Simulation summary

AlNaSi [P4/nmm, no. 129], neutral aluminum vacancy, 24-atom cell by r²SCAN → average displacement of first-nearest-neighbor atoms away from the defect site 0.011 Å, maximum host-atom displacement Δr_max 0.079 Å
Al₂CTe [R3m, no. 160], neutral antisite aluminum on the tellurium sublattice, 64-atom cell by GGA-PBEsol → average displacement of first-nearest-neighbor atoms away from the defect site -0.157 Å, maximum host-atom displacement Δr_max 0.321 Å
InScO3 [R32], neutral In-on-Sc antisite, 40-atom cell by GGA-PBEsol → average displacement of first-nearest-neighbor atoms away from the defect site 0.050 Å, maximum host-atom displacement Δr_max 0.069 Å
rock-salt RbCl [Fm-3m], neutral Cl vacancy, 32-atom cell by GGA-PBEsol → average displacement of first-nearest-neighbor atoms away from the defect site 0.034 Å, maximum host-atom displacement Δr_max 0.034 Å
ScSb₃Se₂Te₄ [Cm, no. 8], neutral antisite antimony on the tellurium sublattice (site 4 of 4), 30-atom cell by PBE+D3(BJ) → average displacement of first-nearest-neighbor atoms away from the defect site -0.057 Å, maximum host-atom displacement Δr_max 0.134 Å
Sn₂SiGeO₈ [Immm, no. 71], neutral oxygen vacancy (next to 1 Ge, 1 Si and 1 Sn), 24-atom cell by r²SCAN → average displacement of first-nearest-neighbor atoms away from the defect site -0.179 Å, maximum host-atom displacement Δr_max 0.700 Å
Pt2AgZn [Pmmm], neutral Pt-on-Zn antisite, under +1% of biaxial strain in the (100) plane ({100} on the underlying tetragonal axes), 32-atom cell by GGA-PBEsol → average displacement of first-nearest-neighbor atoms away from the defect site 0.015 Å, maximum host-atom displacement Δr_max 0.035 Å
Al₂GaN₃ [R3, no. 146], neutral nitrogen vacancy (site 1 of 4), 48-atom cell by GGA-PBE → average displacement of first-nearest-neighbor atoms away from the defect site 0.001 Å, maximum host-atom displacement Δr_max 0.012 Å
ordered Hf₀.₂₅Zr₀.₇₅C [P4/mmm, no. 123], neutral zirconium vacancy (site 2 of 2), 32-atom cell by GGA-PBEsol → average displacement of first-nearest-neighbor atoms away from the defect site 0.089 Å, maximum host-atom displacement Δr_max 0.095 Å
GeSi2N4 [Pm], neutral N vacancy (site 7 of 8), 28-atom cell by GGA-PBEsol → average displacement of first-nearest-neighbor atoms away from the defect site -0.129 Å, maximum host-atom displacement Δr_max 0.160 Å
Pb2ZrTiO6 [P4mm], neutral Pb vacancy, 30-atom cell by GGA-PBE → average displacement of first-nearest-neighbor atoms away from the defect site 0.298 Å, maximum host-atom displacement Δr_max 0.657 Å
Ir₃Mo [Pm-3m, no. 221], neutral iridium vacancy, 32-atom cell by GGA-PBEsol → average displacement of first-nearest-neighbor atoms away from the defect site -0.040 Å, maximum host-atom displacement Δr_max 0.117 Å